Simulation summary

r2SCAN meta-GGA gives trigonal MgBaO2 (P3_121, no. 152) (remark: without LO-TO splitting) a maximum zone-center phonon frequency (no LO-TO splitting) of 637 cm^-1.

the Bethe-Salpeter equation (on r2SCAN's bands) gives trigonal Ta3RhIn2O6F12 (P-3, no. 147) a BSE binding energy of the lowest singlet exciton of 3.850 eV, an exciton singlet–triplet splitting of 606.9 meV, an oscillator strength of the first bright exciton along its strongest polarization direction of 0.2 per nm³, a total oscillator strength per unit volume of the lowest-energy bright exciton of 0.15 per nm³, a splitting between the lowest singlet and the first non-dark singlet of 3045 meV and a splitting between the lowest singlet and the lowest bright exciton of 3045 meV.

r2SCAN+D4 predicts that the (001) surface of tetragonal scheelite VBiO4 has a surface energy γ of 0.58 J/m2.

r2SCAN+U predicts that CoSeO4·H2O (C2/c) has a maximum atomic magnetic moment μ_max of 2.62 Bohr magnetons, a saturation magnetisation μ_0M_s of 0.00 T and a ferromagnetic stabilization energy relative to the lowest competing magnetic order of -6 meV per magnetic atom.

r2SCAN meta-GGA gives HfAuSn (F-43m) a bulk modulus of 123 GPa.

Boltzmann equation in PET-MAD, on a structure that the potential relaxed and DFT didn't gives GaGeP (Pmn21) (temperature: 300) a direction-averaged lattice thermal conductivity at 300 K from the phonon BTE with a machine-learning interatomic potential of 36.91 W/m-K, a largest principal value of the lattice thermal conductivity tensor at 300 K (machine learning interatomic potential, phonon BTE) of 44.13 W/m-K, a Boltzmann-transport lattice thermal conductivity κ_l along the poorest-conducting direction at 300 K from a machine-learned force field of 30.08 W/m-K, a MLIP-based Boltzmann-transport lattice thermal conductivity anisotropy (highest/lowest direction) at 300 K of 1.47, an average isotopically pure lattice thermal conductivity at 300 K (BTE, machine-learning potential) of 39.71 W/m-K and a MLIP-BTE average phonon linewidth normalized by frequency at 300 K of 0.60 %.

r2SCAN meta-GGA predicts that trigonal AlIn2O2 (P-3m1, no. 164) has a ρ of 6.38 g/cm^3, a formation energy with respect to competing phases of 125 meV atom⁻¹, a cohesive energy per atom of 4.65 eV atom⁻¹ and a density of states at the Fermi level of 0.17 per eV per atom.

DD-r2SCANH with spin-orbit coupling gives orthorhombic GaAgK2As2 (Ibam, no. 72) a calculated VBM–CBM gap of 1.39 eV.

G0W0@r2SCAN predicts that SbSe2 (P-3m1) has a Fermi-level band narrowing in r2SCAN-based single-shot GW of -2 %, a width of the occupied bands in r²SCAN-based single-shot GW of 5.98 eV and a Z(E_F) from r2SCAN-based G0W0 of 0.68.

r2SCAN meta-GGA predicts that the (100) surface of cubic RhSbTe (P2_13, no. 198) has an ionization potential of 4.88 eV.

Boltzmann equation in r2SCAN gives orthorhombic Al2ZnSiN4 (Pmn2_1, no. 31) (temperature: 300, grain: 20) an isotropic average of the lattice thermal conductivity tensor at 300 K (Boltzmann transport, r2SCAN meta-GGA) of 65.66 W/m-K, a r2SCAN BTE phonon thermal conductivity κ_ph in the direction of poorest heat conduction at 300 K of 59.00 W/m-K, a r2SCAN Boltzmann-transport lattice thermal conductivity anisotropy (highest/lowest direction) at 300 K of 1.20, a mean ratio of phonon line width to phonon frequency at 300 K (DFT-BTE, r2SCAN) of 0.47 %, an off-diagonal share of the lattice thermal conductivity at 300 K from r2SCAN Boltzmann transport of 0.33 % and an average lattice thermal conductivity at 300 K for a grain size of 20 nm (r2SCAN) of 8.1 W/m-K.

r2SCAN+rVV10 gives rhombohedral ordered Sn0.6Ge0.4Te (R3m, no. 160) a cell volume per atom of 30.2 Å³/atom.

Boltzmann equation in PET-MAD, on a structure that the potential relaxed and DFT didn't gives tetragonal Sn2HfO6 (P4_2/mnm, no. 136) (temperature: 300) a direction-averaged lattice thermal conductivity at 300 K from the phonon BTE with a machine-learning interatomic potential of 25.44 W/m-K, a largest principal value of the lattice thermal conductivity tensor at 300 K (machine learning interatomic potential, phonon BTE) of 26.79 W/m-K, a Boltzmann-transport lattice thermal conductivity κ_l along the poorest-conducting direction at 300 K from a machine-learned force field of 24.77 W/m-K, a MLIP-based Boltzmann-transport lattice thermal conductivity anisotropy (highest/lowest direction) at 300 K of 1.08, an average isotopically pure lattice thermal conductivity at 300 K (BTE, machine-learning potential) of 26.13 W/m-K and a MLIP-BTE average phonon linewidth normalized by frequency at 300 K of 0.89 %.

Boltzmann equation in r2SCAN gives trigonal ZnMg2O3 (P-3m1, no. 164) (temperature: 300, grain: 20) an isotropic average of the lattice thermal conductivity tensor at 300 K (Boltzmann transport, r2SCAN meta-GGA) of 12.28 W/m-K, a r2SCAN BTE phonon thermal conductivity κ_ph in the direction of poorest heat conduction at 300 K of 8.75 W/m-K, a r2SCAN Boltzmann-transport lattice thermal conductivity anisotropy (highest/lowest direction) at 300 K of 1.61, a mean ratio of phonon line width to phonon frequency at 300 K (DFT-BTE, r2SCAN) of 1.96 %, an off-diagonal share of the lattice thermal conductivity at 300 K from r2SCAN Boltzmann transport of 4.05 % and an average lattice thermal conductivity at 300 K for a grain size of 20 nm (r2SCAN) of 6.4 W/m-K.

Boltzmann equation in r2SCAN gives tetragonal Y2VO8P (I-4m2, no. 119) (temperature: 300) a lattice thermal conductivity (κ_xx + κ_yy + κ_zz)/3 at 300 K in r2SCAN of 9.1 W/m-K, a r2SCAN BTE phonon thermal conductivity κ_ph in the direction of poorest heat conduction at 300 K of 7.91 W/m-K, a r2SCAN Boltzmann-transport lattice thermal conductivity anisotropy (highest/lowest direction) at 300 K of 1.44, a mean ratio of phonon line width to phonon frequency at 300 K (DFT-BTE, r2SCAN) of 1.32 % and an off-diagonal share of the lattice thermal conductivity at 300 K from r2SCAN Boltzmann transport of 4.23 %.

r2SCAN meta-GGA gives rhombohedral Zr2B2N (R-3m, no. 166) (spin-orbit: if heavy) a ρ(300 K) for 8 nm × 8 nm wire (r2SCAN, SOC-corrected where applicable) of 28.7 μΩ-cm.

r2SCANh gives triclinic Ta4AlSc3O16 (P-1, no. 2) a calculated VBM–CBM gap of 3.96 eV.

r2SCAN+rVV10 predicts that rhombohedral MgSiTe3 (R-3, no. 148) has a cell volume per atom of 29.8 Å³/atom.

Boltzmann equation in the hybrid HSE06 predicts that orthorhombic Al2SiO5 (Pnnm, no. 58) (temperature: 600) has a κ_l,avg (HSE06, T = 600 K) of 5.3 W/m-K, a lowest principal lattice thermal conductivity (LTC) at 600 K from an HSE06 phonon BTE calculation of 3.68 W/m-K, a HSE06 Boltzmann-transport lattice thermal conductivity anisotropy (highest/lowest direction) at 600 K of 1.80, an average phonon linewidth as a percentage of frequency at 600 K from a BTE calculation at the HSE06 level of 4.63 % and a relative weight of the Wigner coherence term in κ_lat at 600 K (BTE with the HSE06 hybrid functional) of 24.47 %.

r2SCAN+rVV10 predicts that tetragonal ordered Cd0.5Zn0.5SiP2 (I-4, no. 82) has a calculated VBM–CBM gap of 1.66 eV.

Boltzmann equation in PET-OMat, on a structure that the potential relaxed and DFT didn't gives orthorhombic NiCo2As2O8 (Cmce, no. 64) (temperature: 300) (remark: without scattering by spins) a direction-averaged lattice thermal conductivity at 300 K from the phonon BTE with a machine-learning interatomic potential of 7.08 W/m-K, a largest principal value of the lattice thermal conductivity tensor at 300 K (machine learning interatomic potential, phonon BTE) of 7.56 W/m-K, a Boltzmann-transport lattice thermal conductivity κ_l along the poorest-conducting direction at 300 K from a machine-learned force field of 6.63 W/m-K, a MLIP-based Boltzmann-transport lattice thermal conductivity anisotropy (highest/lowest direction) at 300 K of 1.14, an average isotopically pure lattice thermal conductivity at 300 K (BTE, machine-learning potential) of 7.10 W/m-K and a lattice contribution to the a-axis thermal conductivity at 300 K (MLFF + BTE) of 7.03 W/m-K.

r2SCAN meta-GGA gives the (10-10) surface of CsZnF3 (P63/mmc) a surface energy γ of 0.48 J/m2.

r2SCAN meta-GGA predicts that tetragonal Ti4ScC4O (P4/nmm, no. 129) has a minimum over directions of the phonon-limited resistivity ρ at 300 K (r2SCAN, with SOC correction if any) of 24.18 μΩ-cm.

r2SCAN+rVV10 gives Na3NbO4 (C2/m) a ρ of 3.93 g/cm^3, a formation energy with respect to competing phases of -113 meV atom⁻¹ and a cohesive energy per atom of 5.17 eV atom⁻¹. Measurements on Na3NbO4 (C2/m) find a density of 3.84 g/cm³ (monoclinic).